First-principles data

At the r2SCAN+D3(BJ) level, Ga7N4P3 (space group R3m) (remark: doubtful: it includes the strain energy of another functional's geometry) shows an energy of formation of -0.35 eV per atom.
According to GGA-PBEsol, Sc4Zn (space group I4/mmm) has an elastic constant C33 of 84.47 GPa, an elastic constant C44 of 46.09 GPa, a Poisson's ratio (Hill average) of 0.269, a longitudinal speed of sound in a polycrystal of 5.284 km/s, a transverse speed of sound in a polycrystal of 2.971 km/s and an elastic Debye temperature of 353.5 K.
According to GGA-PBEsol, a (10-10) film of TaCrAlC (about 8 Å thick (on the ordered crystal's own axes), with Ti for the outermost Al) (remark: doubtful) has a mean distance to the nearest neighbour of 2.135 Å, a height between the outermost atoms of 6.693 Å and a distance from a replaced site to the nearest atom of the rest of the film of 2.279 Å.
According to GGA-PBEsol, Hf3In3Ti2 (space group P6_3/mcm) has a calculated band gap of 0.00 eV.
At the r²SCAN level, the (010) surface of VMo4 (space group C2/m) (6.6 Å film) shows a density of states within about 0.2 eV of the Fermi level of 1.035 states/eV per atom.
At the GGA-PBEsol level, a (100) surface slab of CdCl2F2Rb2 (thickness t ≈ 9 Å (ordered-cell indices), Cu substitution at the outermost Cd sites) (remark: doubtful) shows a largest spin moment on one atom of 0.593 μB.
At the HISS level, the Mg2S2SeZn (110) surface (space group Cmc2_1) (6.0 Å thick) (remark: doubtful: it includes the strain energy of another functional's geometry) shows a surface energy of 0.52 J/m².
According to LDA, the Ge2Si2Y3 (001) surface (space group C2/m) (20.0 Å thick) (remark: doubtful: it includes the strain energy of another functional's geometry) has a surface energy of 1.30 J/m².
At the HSE level, Mg6La2Si3 (space group P31m) shows a density of states within about 0.4 eV of the Fermi level of 0.150 states/eV per atom.
According to rVV10, the neutral Co vacancy (9-fold site) in Co2NbTe3 (space group P2_1/m) (24-atom supercell, elemental reference states) has a defect formation energy of 0.35 eV.
At the r²SCAN level, an Al substitutional on Ge in stannite copper cadmium germanium selenide (sublattice concentration 1/4) shows a substitution energy of -1.60 eV.
At the PET-MAD-S 1.6 (machine-learned potential) level, the neutral Ca self-interstitial in Ca5F2N4Nb (space group Amm2) (36-atom supercell, elemental reference states) shows a defect formation energy of 2.63 eV.
According to GGA-PBEsol, the neutral N self-interstitial in Cr2Hf2N5Zr (space group R-3m) (periodic cell with 40 atoms) has a density of states within about 0.4 eV of the Fermi level of 0.405 states/eV per atom, a spin polarisation near the Fermi level of 16.58 %, a net spin moment of the cell of 18.84 μB and a largest spin moment on one atom of 2.184 μB.
At the r²SCAN level, stannite CFTS (remark: not the ground state) shows a largest spin moment on one atom of 3.318 μB.
According to HSE, the (100) surface of Mg2YAu2 (space group I4/mmm) (8.1 Å film) has a calculated band gap of 0.00 eV.
At the r2SCAN+SOC level, Ti4InSiC2 (space group P-6m2) shows a density of states within about 0.2 eV of the Fermi level of 0.376 states/eV per atom.